[r²SCAN] Si on C's site near the interface of nitrided SiO2 on the polar faces of 4H-SiC, 0.7 Å into the 4H-SiC from interface 1, the Si face, (0001), of 4H-SiC against nitrided SiO2, at a site bonded to 4 Si (remark: one site in one model; one charge is only metastable; includes a wider rearrangement of the stack; its rebonding leaves an atom further out short of a bond; the same calculation in HSE06 missed its lab check): transition level above valence band of 4H-SiC (+3/+2) = -1.11 eV
[TASK] interstitially incorporated H close to where the Al2O3 film meets the 4H-SiC(0001) substrate, 2.4 Å deep in amorphous Al2O3, counted from interface 2 (C face (000-1) of 4H-SiC), coordinated by 1 O at charge +1, by 2 Al at charge -1 (remark: one site in one model; its depth differs with its charge; the same calculation in HSE06 missed its lab check): transition level above valence band of 4H-SiC (+1/-1) = 1.20 eV